First-principles data

compound & space group & system & theory & remark & result \\
\hline
a shorted capacitor of tetragonal (P4mm) PbTiO3 (001) between SrO-ended SrRuO3(001) electrodes & - & 17 cation planes thick, ending in TiO2, cubic perovskite SrRuO3 strained to fit the film, abrupt single-domain model, with Hf in place of all the outermost cations at its top interface, polarized away from the top interface & RPBE on r2SCAN+rVV10 geometries & the same calculation in HSE06 missed its lab check; sensitive to spin; carriers spilled into the film in r2SCAN+rVV10, so barriers and fields reflect a pinned band edge, not the interface & n-type SBH (polarization away from the interface) 0.83 eV; Φ$_n$ (P pointing toward the interface) -0.35 eV; p-type Schottky barrier with polarisation pointing away from the interface 0.88 eV; depth of the valence-band maximum below the electrode Fermi level (P toward the interface) 2.06 eV \\
NiScB$_4$ & Pbam & r2SCAN-optimized geometry with lattice parameters c < a < b & GGA-PBEsol & - & G/A (ballistic) across (111) 0.537 ×10¹⁵ S/m² \\
the gas-phase dissociation PH2(tBu) → PH2 + tBu & - & - & B2GP-PLYP-D3(BJ)//ωB97X-D3(BJ) & not checked against measurements & bond strength (BDE, 0 K) 2.70 eV \\
α-cristobalite SiO$_2$(101) surface with a single-silanol density of 4.9 nm⁻² & - & reaction O-Hf(C5H5)(NMe2)(OH)* + H2O → O-Hf(C5H5)(OH)2* + HNMe2 (co-reactant's ligand exchange; following O-H* + HfCp(NMe2)3 → O-Hf(C5H5)(NMe2)2* + HNMe2 and then O-Hf(C5H5)(NMe2)2* + H2O → O-Hf(C5H5)(NMe2)(OH)* + HNMe2; the grafted Hf is bonded to one O of the surface), A = 1.63 nm² per surface cell & transition-state theory on ωB97M-V//r2SCAN+rVV10 & r2SCAN+rVV10 missed its lab check on barriers & lg(r/s⁻¹) per free surface site, gas → TS, 1 Torr, 100 °C 5.1; lg(r/s⁻¹) per free surface site, gas → TS, 1 Torr, 200 °C 4.1; lg(r/s⁻¹) per free surface site, gas → TS, 1 Torr, 300 °C 3.4; lg(r/s⁻¹) per free surface site, gas → TS, 1 Torr, 400 °C 3.0; log10 of the surface reaction rate constant in s⁻¹, starting from the adsorbed state, at 100 °C 8.3; log10 of the surface reaction rate constant in s⁻¹, starting from the adsorbed state, at 200 °C 8.9 \\
the reaction Ta(NH2)I* → Ta(NH)I* + H* on N-terminated ε-TaN(10-11) & - & - & harmonic transition-state theory on optB88-vdW//rev-vdW-DF2 & the same calculation in rev-vdW-DF2 missed its lab check on barriers & log10(k$_1$/s⁻¹), forward step, T = 200 °C 5.1; log10(k$_1$/s⁻¹), forward step, T = 300 °C 6.5; log10(k$_1$/s⁻¹), forward step, T = 400 °C 7.5; log10 of the backward rate constant in site⁻¹ s⁻¹ at 300 °C and unit coverages -3.6 \\
diamond cubic Si & Fd-3m & Zn on Si's site next to interstitial Cu, charge 0, spin 1/2, about Cs symmetry, nucleus: Zn with 4 Si at 2.27 to 2.55 Å and 1 Cu at 2.32 Å, part of the defect, 2.55 Å from the atom with the most spin & HSE06 & - & Voronoi spin population of the atom 0.098 electrons; atomic p spin population ρ$_p$ (PAW sphere) 0.040 electrons; integrated d spin density inside the atomic PAW sphere 0.007 electrons \\
amorphous In$_2$O$_3$ & - & O atom (bonded to 3 In at 2.03 to 2.11 Å), defect-free quenched configuration #3 & r²SCAN & such values missed their lab check; a learned potential made the glass & NQCC C_Q for ¹⁷O 5.58 MHz; asymmetry parameter of the nuclear quadrupole interaction 0.22 \\
the gas-phase dissociation RhO(OH) → Rh(OH) + O & - & - & CCSD(T)//ωB97X-D3(BJ) & not checked against measurements; some of this molecule's thresholds have a large triples correction & bond strength (BDE, 0 K) 4.34 eV \\
amorphous HfO2 on amorphous In3GaZn2O8 & - & O atom (bonded to 3 Hf at 2.00 to 2.21 Å; 0.3 Å from the defect's centre; 4.3 Å into the amorphous HfO2 from the interface) at an O vacancy (charge +2; 4.4 Å into the amorphous HfO2 from the interface) in a stack & PBEsol ΔSCF on HSE06 geometries & atoms' shifts narrowly missed their lab check; one small model of the interface; includes a wider rearrangement of the stack; atoms move off their sites; the defect has rebonded away from its first site; includes this model's interface dipole & ΔBE(O 1s) vs. the interior mean of defect-free amorphous In$_3$GaZn$_2$O$_8$ 0.30 eV; initial-state term of the O 1s XPS chemical shift, measured from the mean peak position within the amorphous In$_3$GaZn$_2$O$_8$ layer of the model without the defect 0.17 eV; core-hole screening part of the oxygen 1s XPS peak shift from the mean position inside the defect-free amorphous In$_3$GaZn$_2$O$_8$ layer 0.13 eV \\
polar orthorhombic (Pca21) HfO2 with Sr on 9.38% of the cation sites and compensating vacancies on 4.69% of the O sites & - & stress-free, one quasi-random Hf29Sr3O61 cell, single domain, axis 1 the long one and 3 along the polarization as counted from fluorite & HSE06 & not checked against measurements; the polar phase is strongly distorted & stiffness tensor element c$_{11}$ 279 GPa; stiffness tensor element c$_{22}$ 348 GPa; stiffness tensor element c$_{33}$ 318 GPa; stiffness tensor element c$_{23}$ 127 GPa; stiffness tensor element c$_{13}$ 76 GPa; stiffness tensor element c$_{12}$ 106 GPa \\
aqueous cleavage of the Ge-Ge bond of Ge(GeH3)(OH)2-GeH3 (a cluster model of germanium) by two HF & - & 1 M pre-complexed etchant, +3 explicit H2O, associative route & LC-ωPBE-D3(BJ)/SMD//B3LYP-D4 & this method missed its lab check & ΔG$_{RC}$ relative to isolated reactants (T = 25 °C) 22.3 kJ/mol; ΔG$_{IM}$ relative to the sum of the isolated reactants (adduct intermediate, T = 25 °C) 54.0 kJ/mol; ΔG(TS2) vs. separated reactants (Ge–Ge cleavage, 3 H transfers, 25 °C) 163.9 kJ/mol; free energy of the product complex with respect to the isolated reactants at 25 °C 0.5 kJ/mol \\
Ca2Pd3Ge & R-3m & averaged over orientations, single crystal with fully diffuse surfaces & PBEsol + a Boltzmann size-effect model & not checked against measurements; its bulk resistivity comes from a calculation that missed its lab check & 295 K resistivity of a 5 nm-thick film 35.1 uOhm cm; 295 K resistivity of a 10 nm-thick film 25.2 uOhm cm; 295 K resistivity of a 20 nm-thick film 19.7 uOhm cm; 295 K resistivity of a 50 nm-thick film 16.3 uOhm cm \\
a (001) superlattice of anatase TiO2 and ZrO2 & - & 2 and 2 cation planes in turn, stress-free, space group P21/m, the ideal anatase cell's axes a ≤ b, single domain at 0 K and fixed strain & LDA & the same calculation in r2SCAN+rVV10 missed its lab check & average static permittivity ⟨ε$_s$⟩ 27.4; static dielectric constant along the stacking direction 17.8; static dielectric constant along a 38.5; b-axis static k value 25.4; total (ionic + electronic) dielectric constant in the c direction 18.2 \\
the gas-phase dissociative ionization e⁻ + MgCl(NEt2) → MgCl + NEt2⁺ (rearranged) + 2 e⁻ & - & - & ωB97M-V//ωB97X-D3(BJ) & not checked against measurements & thermodynamic threshold energy at 0 K 8.15 eV \\
reaction star-C4* → CCC* + C* on Ni-terminated δ-Ni2Si(100) (axes b < a < c) & - & star-C4: three bare carbon atoms around a fourth & rev-vdW-DF2 & not checked against measurements; the surface itself rearranges & reaction energy with each species adsorbed separately -0.08 eV \\
InAuSr & Pnma & after r2SCAN structural relaxation, unit cell with b < a < c & LAK & - & v$_F$ (Fermi-surface average) 6.05 ×10⁵ m/s \\
AlN(10-10) fully covered with Al–NH$_2$ and N–H groups (one adsorbate per top-layer Al or N) & - & band of the C-H stretch of CH3 bonded to N (mixed with the antisymmetric C-H stretch of CH3 bonded to N; the 2nd highest in wavenumber of 3 such; one mode per cell) at the reacting site after the step N-H* + Hf(NMe2)4 → N-Hf(NMe2)3* + HNMe2, in-plane cell area of 0.9 nm² & r2SCAN+rVV10 & noisy force constants; the product may have lower forms & Cartesian interatomic force constant along the bond 27.3 eV/Å²; band composition (share of the assigned motion) 52 % \\
a-InGaZnO$_4$ (cooling rate 270 K/ps) & - & In atom (neighbours O at 2.05, 2.14, 2.17, 2.22 and 2.27 Å; nearest metal In at 3.22 Å; 4.26 Å from the defect) at an O vacancy (charge +1; the missing O was bonded to 3 In and 1 Ga; nearest metals In at 1.5 Å, In at 2.1 Å, In at 2.4 Å, Ga at 2.8 Å and In at 3.6 Å) & HSE06 on r2SCAN geometries & not checked against measurements; a learned potential made the glass; this method's Ga and In couplings were 30 to 70% too small in two measured radicals; the isotropic part lacks core polarization; this form is never the stable one in HSE06 & isotropic hyperfine interaction with the indium-115 nucleus 161 MHz; ¹¹⁵In A-tensor principal value (smallest by absolute value) 156 MHz; middle eigenvalue of the In-115 hyperfine matrix (ordered by magnitude) 157 MHz; principal ¹¹⁵In hyperfine coupling constant of greatest magnitude 169 MHz \\
gallium zinc oxide (amorphous, 2 Ga per 1 Zn) & - & O atom (bonded to 1 Ga and 3 Zn; 3.85 Å from the defect) at interstitial H (charge -1; as a hydroxyl; nearest metals Zn at 2.6 Å, Zn at 2.6 Å, Zn at 2.6 Å, Zn at 2.7 Å and Zn at 2.7 Å) & LAK on r2SCAN geometries & such values missed their lab check; a learned potential made the glass; metals trap two of the electrons, and in HSE06 such forms are almost never as stable as charge +1; includes a lasting rearrangement of the glass & NQCC C_Q for ¹⁷O 3.71 MHz \\
Dy-substituted AlN in the layered hexagonal phase, kept flat, with Dy at 4.17% cation-site occupancy & - & stress-free, Al$_{46}$Dy$_2$N$_{48}$ SQS supercell, one configuration & LDA & not checked against measurements & a lattice parameter 3.306 Å; lattice constant c 4.156 Å \\
W replacing Si at the Σ11 (113)[1-10] STGB in fluorite-structure CoSi$_2$ & - & areal solute density 1/0.94 nm⁻² & r²SCAN & not checked against measurements & impurity segregation energy at the most favourable site with respect to a substitutional lattice site in bulk CoSi$_2$ (negative = exothermic) -0.26 eV \\
interstitial-type H defect near the boundary of non-crystalline HfO$_2$ on non-crystalline InGaZn$_4$O$_7$ & - & 6.4 Å from interface 2 in a-InGaZn$_4$O$_7$, bonded to 1 O for q = +1 and to 1 Ga for q = -1, E$_F$ at the VBM of a-InGaZn$_4$O$_7$, relative to H$_2$ molecules & r²SCAN & one site in one model; not checked against measurements & defect formation energy in charge state +1 -1.91 eV; defect formation energy in charge state 0 2.44 eV; defect formation energy in charge state -1 3.31 eV \\
B-B bond scission in adsorbed B2 to give 2 B* on Rh(211) & - & - & harmonic transition-state theory on optB88-vdW//rev-vdW-DF2 & the same calculation in rev-vdW-DF2 missed its lab check on barriers & log10(k$_1$/s⁻¹), forward step, T = 200 °C 8.5; log10(k$_1$/s⁻¹), forward step, T = 300 °C 9.3; log10(k$_1$/s⁻¹), forward step, T = 400 °C 9.9; log10 of the backward rate constant in site⁻¹ s⁻¹ at 300 °C and unit coverages 0.0 \\
Si-substituted anatase TiO$_2$ (1 Si on Ti sites per 8 formula units) & - & (101) film at -2% biaxial strain, space group Cm, the ideal anatase cell's axes, single domain at 0 K and fixed strain & r2SCAN+rVV10 with PBEsol's Born charges and ε∞ & this method missed its lab check & average static permittivity ⟨ε$_s$⟩ 32.9; static dielectric constant perpendicular to the film 44.2; static dielectric constant along a 44.5; b-axis static k value 32.0; total (ionic + electronic) dielectric constant in the c direction 22.4 \\
indium gallium oxide (amorphous, 1 In per 1 Ga) & - & O atom (bonded to 1 In and 2 Ga; 2.87 Å from the defect) at an O vacancy holding one H (charge -1; as H on metal; the missing O was bonded to 3 In and 1 Ga; nearest metals In at 2.0 Å, Ga at 2.1 Å, In at 2.2 Å, In at 2.4 Å and Ga at 3.2 Å) & r²SCAN & not checked against measurements; a learned potential made the glass; it may ionize in a larger cell; metals trap two of the electrons, and in HSE06 such forms are almost never as stable as charge +1; without the cell's charged background, about 0.2 eV higher per unit of positive charge; with the core hole its sign may differ & initial-state O 1s core-level binding energy shift relative to the O average in the defect-free film 0.39 eV; O 1s binding energy shift in the initial-state approximation, relative to the same atom without the defect 0.03 eV \\
GaMg$_2$ & P-62c & r2SCAN lattice parameters and atomic positions & r2SCAN+SOC + Boltzmann transport with a constant relaxation time & the same calculation in r2SCAN missed its lab check on Hall coefficients for a constant mean free path & ordinary low-field Hall coefficient R$_H$ for B ∥ a at 295 K (negative for electrons) 1.55 ×10⁻¹⁰ m³/C; initial slope dρ_H/dB of the ordinary Hall resistivity at 295 K for B ∥ c (negative if electron-like) 4.10 ×10⁻¹⁰ m³/C; direction-averaged ordinary low-field Hall coefficient R$_H$ at 295 K (negative for electrons) 2.40 ×10⁻¹⁰ m³/C \\
Si0.5Ge0.5(100)-(2×1), with one H on each dimer atom & - & band of the Si-H stretch of SiH bonded to Ge and two Si (mixed with the Si-H stretch of SiH bonded to two Ge and Si; one mode per cell), 1.2 nm² cell & r2SCAN+rVV10 & not checked against measurements; this method's intensities are noisy on Si and Ge, and weak ones by twofold or more; one random arrangement of the alloy & absolute IR intensity A per cell (E-field perpendicular to the surface) 3.8 km/mol \\
the aqueous conversion of [WO2Cl2(OH)(H2O)]⁻ (distorted octahedral, singlet) to [WO2Cl2(OH)]⁻ (square pyramidal, singlet) & - & balanced by liquid water & LC-ωPBE-D3(BJ)/SMD//B3LYP-D4 with no outer waters & not checked against measurements & ΔG° at 25 °C 5.3 kJ/mol \\
Al(N(CH3)2)(CH3) adsorbed on Mo(321) & - & - & r2SCAN+rVV10//rev-vdW-DF2 & the same calculation in rev-vdW-DF2 missed its lab check & formation energy relative to Al(s), CH$_4$(g), NH$_3$(g) and H$_2$(g) -0.41 eV \\
a free-standing (110) film of 16 cation layers cut from polar orthorhombic (Pca21) HfO2 & - & polar axis c, bare & r2SCAN+rVV10 & this method missed its lab check & cation layer 7–8 spacing change vs. bulk (layer 1 at surface, avg. of both sides) -0.4 %; cation layer 8–9 spacing change vs. bulk (layer 1 at surface, avg. of both sides) 0.0 % \\
non-crystalline silicon oxycarbide containing 9 atom % C but no H (simulation cell Si$_{42}$C$_{10}$O$_{64}$) & - & one CO2 molecule, solute at rest in its lowest-energy site in one amorphous cell, centred 2.97 Å from the nearest atom of the solute-free host, minimum solute–host separation r(O–O) = 2.96 Å & r2SCAN+rVV10 & the glass is a bond-switching model; for the intact gas, which may also react with the glass & 7th highest guest harmonic frequency in the frozen-host approximation 80 1/cm; 8th highest guest harmonic frequency in the frozen-host approximation 70 1/cm; 9th highest guest harmonic frequency in the frozen-host approximation 40 1/cm \\
one Cu atom on free-standing monolayer 1T-HfS2 with one S vacancy in the upper face & - & where it lands from below & r2SCAN+rVV10 & this method missed its lab check & atom height above the monolayer mid-plane -1.59 Å \\